Computed values

[r²SCAN] Cu3Al [Pmmn], free-standing 0.63 nm diameter [100] nanowire, with the a axis shorter than b, 11 atoms per repeat, as Al3Cu8, 300 K, current along the wire (remark: not checked against measurements): ballistic conductance = 4.65 G₀, ballistic conductance per unit cross-sectional area = 1.14 ×10¹⁵ S/m², ballistic G/A as a fraction of the bulk value = 1.09, relative conductivity σ/σ_bulk (constant-τ approximation, same τ for both) = 1.02
[LAK on r2SCAN geometries] a-In-Ga-O (cation ratio In:Ga = 1:1), O atom (bonded to 2 In and 1 Ga; 2.30 Å from the defect) at an O vacancy holding one H (charge -1; as H on metal; the missing O was bonded to 1 In and 3 Ga; nearest metals In at 1.5 Å, Ga at 1.7 Å, Ga at 2.1 Å, Ga at 2.7 Å and Ga at 3.0 Å) (remark: such values missed their lab check; a learned potential made the glass; metals trap two of the electrons, and in HSE06 such forms are almost never as stable as charge +1; includes a lasting rearrangement of the glass): C_Q (e²qQ/h) of ¹⁷O = 3.80 MHz
[r²SCAN] amorphous In-Ga-Zn-O (In:Ga:Zn = 2:1:2), O atom (bonded to 2 Ga and 1 Zn; 2.68 Å from the defect) at an O vacancy (charge 0; the missing O was bonded to 2 In and 1 Zn; nearest metals In at 1.7 Å, In at 1.9 Å, Zn at 2.0 Å, Zn at 2.9 Å and Ga at 3.6 Å) (remark: not checked against measurements; a learned potential made the glass; with the core hole its sign may differ): initial-state ΔBE(O 1s) vs. the O mean in the defect-free film = 0.52 eV, O 1s binding energy shift in the initial-state approximation, relative to the same atom without the defect = 0.22 eV
[PBEsol] hydroxylated alpha-Al2O3 (0001) carrying 15.3 × 10¹⁴ bridging OH/cm², band of the umbrella of CH3 bonded to Si (3 modes per cell) at the reacting site before the step O-SiMe3* + Al2Me6 → O-Al2Me5* + SiMe4 (earlier: SiMe3(NMe2) binds at O-H and loses NMe2 as HNMe2), 1.4 nm² cell (remark: such values missed their lab check in r2SCAN+rVV10): ω_harm (intensity-weighted mean) = 1187 cm⁻¹
[r²SCAN] Mn-doped β-Ga2O3 (C2/m, 8.33% of Ga sites substituted, 3.2×10²¹ cm⁻³), periodic array of neutral dopants, site beside 6 O, at the undoped r2SCAN lattice, site symmetry m, no spin-orbit coupling (remark: not checked against measurements; another form is close in energy, and other methods may prefer it; one dopant per cell can't show mixed charge states): number of delocalized host-band carriers per dopant atom = 0.00
[DD-r2SCAN + one-dimensional multiphonon theory with HSE06 coupling] wurtzite GaN [P63mc], Cd on Ga's site next to a vacancy of Ga, net spin 0 μB at charge 0 and 1 μB at charge -1, in a metastable form at charge -1 (remark: the same atoms are lower as another defect; a lower electronic state was found; depends on where the coupling is taken; such values missed their lab check badly, and real capture can be far faster): direct multiphonon electron capture cross-section at 300 K, charge state 0 = 2.7e-17 cm²
[HISS + transition-state theory with a kT/h prefactor] near-interface Si dangling bond with three C back-bonds at SiO2 on both polar faces of 4H-SiC, in model 3, 0.6 Å into the 4H-SiC from interface 1, the Si face, (0001), of 4H-SiC against SiO2, total charge 0, reaction: Si• + HCl → Si-Cl + H (remark: one path at one site in one model; the released atom ends up bonded, not free; not checked against measurements): lg(kf/s⁻¹), ZPE-corrected, at 125 °C = 4.9, lg(kf/s⁻¹), ZPE-corrected, at 400 °C = 8.4, zero-point-corrected log10 of the reverse reaction rate in s⁻¹ at 125 °C = -28.0, zero-point-corrected log10 of the reverse reaction rate in s⁻¹ at 400 °C = -11.1
[HSE06] quartz (silicon(IV) oxide) [P3221, no. 154], carbon–zirconium complex (C_O–Zr_Si), charge +1, spin 1/2, about C1 symmetry, nucleus: Si with 3 O at 1.60 to 1.72 Å and 1 C at 1.82 Å, 1.82 Å from the atom with the most spin (remark: a lower, rearranged state exists; the isotropic part lacks core polarization): ²⁹Si a_iso = 25.5 MHz, ²⁹Si anisotropic hyperfine parameter b (with A∥ = a + 2b) = -3.62 MHz
[HSE06-D3(BJ)//r2SCAN+rVV10] hydrogen-terminated germanium (110) with one Ge-H bond per top-layer atom, etch step (*Ge)(*GeH)2Ge(OH) + HF(g) → (*Ge)(*GeH)GeF(OH) + *GeH2 (HF breaking the Ge-Ge chain bond), 1.36 nm² cell (remark: its k-points omit Γ, so the gap may be too wide): calculated Eg of the thin slab before reaction, surface states included = 2.47 eV, slab HOMO energy vs. vacuum before the reaction step = -5.30 eV, energy of the lowest unoccupied state of the initial slab, referenced to vacuum = -2.83 eV, calculated thin-slab bandgap (transition state, surface states included) = 2.12 eV, calculated thin-slab energy gap with the products still on the surface, taking surface states into account = 2.41 eV
[HSE06] a Ga vacancy near the interface of SiO2 on GaN(1-100), 6.3 Å into the GaN from interface 1, at a site bonded to 4 N (remark: one site in one model; the defect moves or rebonds away from this site; this method missed its lab check): 14N isotropic hyperfine interaction at the main spin-bearing atom, charge state +4 = 62.0 MHz
[harmonic transition-state theory on RPBE//rev-vdW-DF2] reaction Ir(C2H4)(acac)* → Ir(acac)* + C2H4* on Ir(100), acac: acetylacetonate: base-10 logarithm of the forward reaction rate constant in s⁻¹ at 200 °C = -2.1, base-10 logarithm of the forward reaction rate constant in s⁻¹ at 300 °C = 0.5, base-10 logarithm of the forward reaction rate constant in s⁻¹ at 400 °C = 2.4, log10 of the reverse rate coefficient in s⁻¹ per surface site at 300 °C, for unit coverages of the reacting species = 2.2
[HSE06] In3AlAs4 [P-43m, no. 215], manganese substituting for aluminum, an ordered alloy (remark: this charge state isn't settled): minimum Mn–As interatomic distance in charge state -1 = 2.54 angstrom, off-center displacement of Mn (charge state -1) = 0.00 angstrom
[HSE06 on r2SCAN geometries] a-In-Ga-O (cation ratio In:Ga = 1:2), Ga atom (bonded to 4 O; 2.54 Å from the defect) at an O vacancy (charge 0; the missing O was bonded to 1 In and 2 Ga; nearest metals Ga at 1.5 Å, In at 1.5 Å, Ga at 2.5 Å, Ga at 3.3 Å and In at 3.4 Å) (remark: such values missed their lab check; a learned potential made the glass): ⁷¹Ga QCC (C_Q) = 32.3 MHz
[rev-vdW-DF2] HCHO adsorbed on a Ru(0001) slab already carrying 3.1 Me-amd per nm², 1.59 nm² cell, Me-amd: N,N'-dimethylacetamidinate (remark: this method missed its lab check on clean surfaces; the clean surface's cell may differ in width): weakening of adsorption relative to the clean surface (positive if weaker) = 0.21 eV
[a mean-field microkinetic model on RPBE//rev-vdW-DF2 (worse than guessing on published processes)] thermal ALD of Mo on Mo(321) from MoO2(acac)2, then H2O, doses: 10 Pa for 2 s then 100 Pa for 10 s, with 5 s purges, acac: acetylacetonate (remark: this model missed its lab check; every site acts as a step edge in the model; the precursor already loosens a ligand as it lands; the model has no sink for the precursor's carbon, so any that stays limits growth; saturation is unsure, as dense layers rebuild the surface; no growth of Mo, with solid Mo2C favoured; that may be false, as this functional puts deposition too far uphill): net areal density of Mo atoms added per cycle at 100 °C = 0.00 atoms/nm²
[PBE0-D3(BJ)//ωB97X-D3(BJ)] the gas-phase abstraction Nb(CH3)3Cl2 + H → Nb(CH2)(CH3)2Cl2 + H2 (remark: the same calculation in ωB97M-V missed its lab check on transition metals' reaction enthalpies; a species has a lower, rearranged form): ΔH_rxn at 298 K = -24.2 kJ/mol
[r2SCAN on HSE06 geometries] HfZrO4 [Pc], W on Hf's site next to Y on Zr's site, polar orthorhombic phase, Hf and Zr in alternate (001) planes, charge -1, spin 1, about C1 symmetry, nucleus: Zr with 7 O at 2.04 to 2.25 Å, 3.44 Å from the atom with the most spin: integrated spin magnetization in the atom's Voronoi volume = 0.007 electrons
[PBEsol on r2SCAN geometries] tantalum(IV) carbide [Fm-3m, no. 225], vacancy-assisted yttrium migration, on Ta's site, paired with a vacancy of Ta, rich limits set by the pure elements or spontaneous vacancies, ignoring other compounds (remark: the same calculation in r2SCAN missed its lab check; diffusion in real samples may be far faster): activation energy of diffusion with equilibrium vacancies, Ta-rich = 8.93 eV, activation energy of diffusion with equilibrium vacancies, C-rich = 8.50 eV
[harmonic transition-state theory on optB88-vdW//rev-vdW-DF2] TiBr4* dissociation to TiBr3* + Br* over H-precovered (17.6 nm⁻²), Si-terminated C54-TiSi2(111), 1.36 nm² cell (remark: the same calculation in rev-vdW-DF2 missed its lab check on clean surfaces' barriers; the surface itself rearranges; an adsorbed state may be short-lived; the layer has a lower arrangement that the search missed; the search may have missed a lower arrangement of the layer; may include a further rebuilding of the surface; may be too fast, as any rise to the separated fragments isn't counted): base-10 logarithm of the forward reaction rate constant in s⁻¹ at 200 °C = 3.4, base-10 logarithm of the forward reaction rate constant in s⁻¹ at 300 °C = 5.0, base-10 logarithm of the forward reaction rate constant in s⁻¹ at 400 °C = 6.1
[PBE0-D3(BJ)//ωB97X-D3(BJ)] dissociative electron attachment to gas-phase TeCl(NiPr2) yielding Cl⁻ and Te(NiPr2) (remark: not checked against measurements): thermodynamic threshold (T = 0 K) = -0.78 eV
[r2SCAN+rVV10] a single Pt adatom on θ-TaN(0001), with a full layer of NH in the places of the next N (remark: this method missed its lab check on metal adatoms; the program warned about an electronic state; the slab's magnetism may be an artefact; an idealized termination): adsorption energy referenced to the isolated gas-phase atom (negative if bound) = -1.996 eV
[HSE06] aluminium nitride, iridium substituting for aluminum, charge 0, spin 1, about C3v symmetry, nucleus: Ir with 4 N at 2.06 to 2.07 Å, part of the defect and with the most spin (remark: transition-metal guests' couplings missed their lab check; much of the isotropic part may be the PAW potential's error; the PAW potential made test molecules' isotropic parts too large; the orbital term is left out, and may be large; the isotropic part lacks core polarization; in a test radical the isotropic part was over 25% off the all-electron value): Fermi contact hyperfine coupling of ¹⁹³Ir = -61.7 MHz
[r2SCAN-D4//ωB97X-D3(BJ)] gas-phase dissociative ionization e⁻ + PMe2(SiMe3) → PMe2 + SiMe3⁺ + 2 e⁻ (remark: not checked against measurements): thermodynamic threshold (T = 0 K) = 9.11 eV
[r2SCAN+rVV10//rev-vdW-DF2] loss of H from Rh(acac)(CO)2* to give Rh(CH3C(O)CHC(CH2)O)(CO)2* and H* on Rh(111) precovered by Al at 11.4 per nm², 1.57 nm² cell, acac: acetylacetonate (remark: the same calculation in rev-vdW-DF2 missed its lab check on clean surfaces' barriers; the layer has a lower arrangement that the search missed; the surface itself rearranges; the search may have missed a lower arrangement of the layer; the slab's lower magnetic state isn't used; it binds differently on the clean surface; further bonds break past the saddle): difference in gas-referenced transition-state energy between the covered and clean surfaces (covered − clean) = 0.32 eV